First-principles data

| Crystal | Case | Theory | Remark | in-plane infrared intensity I$_x$ + I$_y$ per cell [km/mol] |
|---|---|---|---|---|
| α-cristobalite SiO2(101) with 4.9 single silanols per nm² | band of the umbrella of CH3 bonded to Si (3 modes per cell) at the reacting site before the step O-SiMe3* + HfCl4 → O-HfCl3* + SiMe3Cl (earlier: SiMe3(NMe2) binds at O-H and loses NMe2 as HNMe2), 1.6 nm² cell | DFT-PBEsol | not checked against measurements; rough, from few k-points | 99 |